Q: What does r2SCAN give for Mo substituting for Fe (site 2 of 5) in Fe5Ni3 (R3m) (20% Mo)?
A: The density of states within about 0.4 eV of the Fermi energy is 0.911 states/eV per atom, the spin polarization ratio near the Fermi energy is -51.07 %, the net spin magnetisation per cell is 13.15 μB and the largest local magnetic moment (spin contribution) is 2.986 μB.

Q: What does r2SCAN give for NbAl₄ (Cm)?
A: The E_form is -0.21 eV/atom.

Q: What does PBEsol give for Ca₂Pt₂GaSn₃(010) (Cm) (film thickness 6.6 Å)?
A: The avg. NN distance rNN is 2.720 Å, the height difference between the highest and lowest nuclei in the film is 4.884 Å and the smallest interatomic separation is 2.479 Å.

Task: estimate the PBEsol+SOC result for a neutral uranium-on-sodium antisite (U_Na) in β2-Na₂UF₆ (27-atom supercell) (remark: doubtful: the moment doesn't fit the electron count, so bands are partly filled on this k-mesh).
Answer: calculated energy of the lowest unoccupied state relative to the highest occupied state 0.000 eV

Q: What does PBEsol give for Mg₂Cd₂Zn₂Se₅S (C2)?
A: The CBM effective mass is 0.12 m_e.

Q: What does SOGGA11 give for a scandium-for-uranium substitution (Sc_U) (site 1 of 4) in U₄B₃C₅ (Pmm2) (doped with 25% scandium)?
A: The density of states within about 0.4 eV of the Fermi energy is 0.826 states/eV per atom.

Q: What does r²SCAN+SOC give for a gold-for-platinum substitution (Au_Pt) in PtGaGe (F4̄3m) (substitution level 1/8) (remark: doubtful)?
A: The substitution energy is 1.09 eV.

Q: What does HSE06 give for Bi₂Sb₂Te₃(112̄0) (R3̄m) (film thickness 10.9 Å)?
A: The workfunction is 4.49 eV.

Q: What does r²SCAN+D3(BJ) give for gallium sesquisulfide (Cmc2₁)?
A: The E_form is -0.83 eV/atom.
As measured, Ga2S3 (Cc) has a formation enthalpy of -122.8 kcal/mol (298 K).

Q: What does HSE06+D3 give for BiTe₂Cl₄ (P1̄)?
A: The lattice constant a is 7.205 Å, the b-axis lattice constant is 7.415 Å, the c is 9.226 Å, the ρ is 4.208 g/cm^3, the avg. NN distance rNN is 2.657 Å and the average distance between Te and its 2 nearest neighbours is 2.670 Å.

Q: What does r2SCAN give for TiTa₄Nb₅ (P4/mmm)?
A: The cell volume per atom is 18.0 Å³/atom.

Q: What does AM05 give for Ag₅Ga₄ (I4/mmm)?
A: The density of states within about 0.2 eV of the Fermi energy is 0.300 states/eV per atom.